{"compound": "ScZr2Ni2", "space_group": "P4/mbm", "system": "(100) surface, 10.9 Å film", "method": "MS0", "work function [eV]": 3.83}
{"compound": "Nb1 W2", "space_group": "#164", "system": "(10-10) surface plane, d_slab = 3.9 Å", "method": "r2SCAN", "work function [eV]": 4.37}
{"compound": "TaWSi4", "space_group": "P4/mmm", "system": "(101) surface, 12.0 Å film", "method": "LDA", "work function [eV]": 5.17}
{"compound": "Cu2Sn3", "system": "(0001) film, about 8 Å thick, with Ni for the outermost Cu", "method": "SG4", "work function [eV]": 3.93}
{"compound": "ScGe3", "space_group": "Cmcm", "system": "(001) surface, 9.5 Å film", "method": "PBEsol", "work function [eV]": 4.26}
{"compound": "Ga3 La1 Ni1", "space_group": "#119", "system": "(100) surface plane, d_slab = 6.3 Å", "method": "r2SCAN", "work function [eV]": 3.63}
{"compound": "Co1 Pt5", "system": "(110)-oriented film, roughly 8 Å in thickness, a {100} face of the cubic parent, outermost cobalt substituted with nickel", "method": "PBEsol", "work function [eV]": 5.61}
{"compound": "Ag2 F8 Ga1 Ni1", "space_group": "#65", "system": "(010) surface plane, d_slab = 7.4 Å", "method": "PBEsol", "remark": "doubtful", "work function [eV]": 7.20}